Ir5Cu (space group P4/mmm) | SevenNet-l3i5 (machine-learned potential) | E_form: 0.03 eV/atom
KHgN3O6 (space group R3) | DFT-r2SCAN | effective mass of electrons: 0.57 mₑ
Hf₂Co₃Si₄ (space group P3̄m1) | vdW-DF-C09 | electronic DOS in a window of about ±0.2 eV centered on the Fermi energy: 0.686 states/eV per atom
KCN (space group Cc), under 2 GPa | DFT-HSE06 | photon energy at which the absorption coefficient reaches 10 μm⁻¹: 7.500 eV | reflectivity at 589 nm: 4.561 % | refractive index at a wavelength of 589 nm: 1.543 | imaginary part of the refractive index at 589 nm: 0.000 | refractive index at a wavelength of 193 nm: 1.751 | imaginary part of the refractive index at 193 nm: 0.000 [measured: KCN (cubic, Fm-3m) at ambient pressure: refractive index 1.41 (at 589 nm)]
Sr2Pt6Si (space group C2/m), +3% uniaxial strain along [100], other dimensions held | DFT-PBEsol | electronic DOS in a window of about ±0.2 eV centered on the Fermi energy: 0.342 states/eV per atom | ΔE vs. the undeformed cell: 11.19 meV per atom | axial stress under uniaxial loading (tensile positive): 6.352 GPa
BaPbZr2O6 (space group Pmm2) | DFT-PBEsol | effective mass of electrons: 0.68 mₑ
Ta₂W₅ (space group C2/m), +3% (001) biaxial strain | DFT-r2SCAN | a-axis lattice constant: 9.913 angstrom | lattice constant b: 4.664 angstrom | c: 5.186 angstrom | mass per unit volume: 17.83 g cm⁻³ | mean nearest-neighbour distance: 2.742 angstrom | shortest center-to-vertex distance in the Ta coordination polyhedron: 2.771 angstrom
Mn₃Co₁₃ (space group Cmm2) | DFT-PBEsol (remark: doubtful) | net magnetization: 0.78 Bohr magnetons per atom
LuTaO₄ (space group I4₁/a) | PET-OMat-S (machine-learned potential) | lowest zone-centre optic mode frequency (negative when imaginary): 75.87 cm-1
NbMoB₂ (space group Amm2) | DFT-PBEsol | compression modulus: 302 GPa
Sr₂CaPBi (space group P4/mmm), under 6 GPa | DFT-r2SCAN | V/N: 31.6 Å^3/atom
CsBiCl₆ (space group R3̄m) | HSEsol | calculated band gap: 1.81 eV